Simulation summary

elementary step MoOCl₄* → MoOCl₃* + Cl* on B-covered Mo(110) with 23.2 preadsorbed B atoms per nm², lateral cell area: 1.12 nm² by rev-vdW-DF2 (remark: this method missed its lab check on clean surfaces' barriers) => activation barrier for the back reaction starting from separately adsorbed products 2.27 eV, E_TS − E(gas-phase reactant) -1.80 eV